DFT results

ferroelectric lithium metatantalate (R3c, No. 161) | PBEsol | calculated minimum direct band gap 3.727 eV [experimental value: smallest direct gap = 4.9 eV (298 K)]
C7H13ClN2O5 (P21/c, No. 14), shear strain of +2.4% between the [001] and [010] directions | HSE06+D3(BJ) | calculated minimum direct band gap 6.359 eV | shear component of the stress tensor 0.061 GPa
Zn7Se6Te (R3m) | mBEEF | calculated minimum direct band gap 1.061 eV
CuBa2LiO4 (P4/mmm, No. 123) | HSE06 | calculated minimum direct band gap 2.348 eV
PbCdCl6 (R-3, No. 148) | PBEsol | calculated minimum direct band gap 1.038 eV
Ba2KO6I (Fm-3m, No. 225) | HSE06 | calculated minimum direct band gap 5.085 eV
Ga3In5As8 (Pmm2, No. 25), Pmm2-type order, 38% pairs of dissimilar atoms | revPBE0 | calculated minimum direct band gap 1.166 eV
Zn3SeTe2 (C222, No. 21), -1.5% equibiaxial strain in (001) | HSE06 | calculated minimum direct band gap 1.383 eV | harmonic mean of the directional hole effective masses 0.316 mₑ | strain energy per atom 3.673 meV per atom | average in-plane stress (tensile positive) -1.510 GPa
HgCd3Se2Te2 (Amm2, No. 38) | HSE06 | calculated minimum direct band gap 0.849 eV | median photon energy of the optical transitions 5.045 eV
Cd2SiGeP3Bi (P1, No. 1) | HSE06 | calculated minimum direct band gap 1.036 eV
monoclinic bismuth trioxide | r2SCAN | calculated minimum direct band gap 2.908 eV [experimental value: Bi2O3 (β, tetragonal, P-421c): band gap = 2.58 eV]
Sc2PbZrO6 (R3) | HSE06 | calculated minimum direct band gap 4.352 eV | median photon energy of the optical transitions 8.151 eV